Ge (Fd-3m) with Be on 1.56% of the Ge sites (6.8×10²⁰ cm⁻³), periodic array of neutral dopants, at the undoped r2SCAN lattice, no spin-orbit coupling, conduction band edge taken at L | DFT-r2SCAN (remark: the same calculation in HSE06 missed its lab check) | blue shift of the absorption edge of the undoped host at the same hole concentration in jellium 0.915 eV | optical mass of the pristine host at the same hole density with compensating jellium 0.319 m0 | unscreened plasma frequency ħω_p (undoped host, same hole density, compensating jellium) 2.43 eV
InAs (F-43m) with Hg on 1.56% of the In sites (2.8×10²⁰ cm⁻³), periodic array of neutral dopants, at the undoped r2SCAN+rVV10 lattice, no spin-orbit coupling | DFT-r2SCAN (remark: the same calculation in HSE06 missed its lab check) | Burstein–Moss shift of the undoped host at the same hole concentration in the rigid-band approximation 0.247 eV | rigid-band optical mass of the undoped host at the same hole density 0.468 m0 | bare plasma frequency ω_p of the pristine host under rigid-band p-type doping to the same carrier density 0.904 eV
R3m γ-InSe with 6.25% Cl_Se (Cl concentration 1.1×10²¹ cm⁻³), bulk layered host, neutral dopant superlattice, site next to 3 In on the +z side of its layer, pristine r2SCAN+rVV10 lattice constants, without spin-orbit coupling | r²SCAN on r²SCAN+rVV10 geometries (remark: the same calculation in HSE06 missed its lab check; the sampled k-points may miss some valleys) | optical gap widening in a charged cell of the undoped host with as many extra electrons and a uniform positive background 0.974 eV | optical effective mass of the undoped host with the same number of electrons added in a jellium background 0.402 m0 | intraband plasma frequency of the pure host at equal electron doping with a homogeneous neutralizing background 1.91 eV
GaAlAs2 (space group P-4m2) in which Cd replaces 6.25% of the Al atoms (6.8×10²⁰ cm⁻³), ordered alloy, periodically repeated neutral dopants, lattice constants fixed at the undoped r2SCAN values, no SOC | DFT-r2SCAN (remark: the same calculation in HSE06 missed its lab check) | Burstein–Moss shift of the undoped host at the same hole concentration in the rigid-band approximation 0.266 eV | rigid-band optical mass of the undoped host at the same hole density 0.484 m0 | bare plasma frequency ω_p of the pristine host under rigid-band p-type doping to the same carrier density 1.40 eV
F-43m InSb host with carbon incorporated at 1.56% of the antimony lattice positions (2.3×10²⁰ cm⁻³), periodic doping, neutral charge state, lattice vectors held at pristine r2SCAN+rVV10 values, SOC off | TASK on r²SCAN geometries (remark: the same calculation in HSE06 missed its lab check) | optical band gap widening 0.120 eV | hole conductivity effective mass 0.361 m0 | Drude plasma frequency 0.928 eV
F-43m ZnTe host with copper incorporated at 3.12% of the zinc lattice positions (5.6×10²⁰ cm⁻³), periodic doping, neutral charge state, lattice vectors held at pristine r2SCAN+rVV10 values, SOC off | TASK on r²SCAN geometries (remark: the same calculation in HSE06 missed its lab check) | optical band gap widening 0.094 eV
germanium (space group Fd-3m) substitutionally doped with vanadium to 6.8×10²⁰ atoms/cm³ (1.56 atomic percent), periodic neutral impurities, r2SCAN lattice of the undoped host, spin-orbit coupling neglected, conduction band minimum taken at the L point | TASK on r²SCAN geometries (remark: the same calculation in HSE06 missed its lab check) | Burstein–Moss shift of the undoped host at the same hole concentration in the rigid-band approximation 0.671 eV | rigid-band optical mass of the undoped host at the same hole density 0.267 m0 | bare plasma frequency ω_p of the pristine host under rigid-band p-type doping to the same carrier density 1.88 eV
F-43m GaSb host with beryllium incorporated at 1.56% of the gallium lattice positions (2.7×10²⁰ cm⁻³), periodic doping, neutral charge state, lattice vectors held at pristine r2SCAN+rVV10 values, SOC off | DFT-r2SCAN (remark: the same calculation in HSE06 missed its lab check) | optical band gap widening 0.319 eV | hole conductivity effective mass 0.306 m0 | Drude plasma frequency 1.11 eV
F-43m CdTe host with bromine incorporated at 3.12% of the tellurium lattice positions (4.5×10²⁰ cm⁻³), periodic doping, neutral charge state, lattice vectors held at pristine r2SCAN+rVV10 values, SOC off | LAK on r²SCAN geometries (remark: the same calculation in HSE06 missed its lab check; the sampled k-points may miss some valleys) | optical gap widening in a charged cell of the undoped host with as many extra electrons and a uniform positive background 1.075 eV | optical effective mass of the undoped host with the same number of electrons added in a jellium background 0.356 m0 | intraband plasma frequency of the pure host at equal electron doping with a homogeneous neutralizing background 1.32 eV
Hf-doped GaN (P63mc, 2.78% of Ga sites substituted, 1.2×10²¹ cm⁻³), periodic neutral impurities, r2SCAN lattice of the undoped host, spin-orbit coupling neglected | TASK on r²SCAN geometries (remark: the same calculation in HSE06 missed its lab check) | increase in the optical gap ΔE_g,opt (undoped host, rigid bands, equal electron density) 1.516 eV | optical mass m_opt of the unperturbed host bands filled to the same electron concentration 0.445 m0 | unscreened plasmon energy of the undoped host at matched electron density in the rigid-band approximation (RBA) 1.95 eV
F-43m GaSb host with selenium incorporated at 3.12% of the antimony lattice positions (5.5×10²⁰ cm⁻³), periodic doping, neutral charge state, lattice vectors held at pristine r2SCAN+rVV10 values, SOC off | DFT-r2SCAN (remark: the same calculation in HSE06 missed its lab check; the sampled k-points may miss some valleys) | optical gap widening in a charged cell of the undoped host with as many extra electrons and a uniform positive background 0.587 eV | optical effective mass of the undoped host with the same number of electrons added in a jellium background 0.170 m0 | intraband plasma frequency of the pure host at equal electron doping with a homogeneous neutralizing background 2.11 eV
SnO2 (P42/mnm) with P on 2.08% of the Sn sites (5.7×10²⁰ cm⁻³), periodic array of neutral dopants, at the undoped r2SCAN lattice, no spin-orbit coupling | DFT-r2SCAN (remark: the same calculation in HSE06 missed its lab check) | increase in the optical gap ΔE_g,opt (undoped host, rigid bands, equal electron density) 1.027 eV | optical mass m_opt of the unperturbed host bands filled to the same electron concentration 0.344 m0 | unscreened plasmon energy of the undoped host at matched electron density in the rigid-band approximation (RBA) 1.52 eV